formula	symmetry	theory	ΔEf [eV atom⁻¹]
BaLa5Sn3	P63/mcm	r2SCAN	-0.70